Computed values

HSE06 predicts that Ba4N2HBr (R-3m) (-1.5% biaxial strain in the (0001) plane) has a calculated energy band gap of 2.00 eV.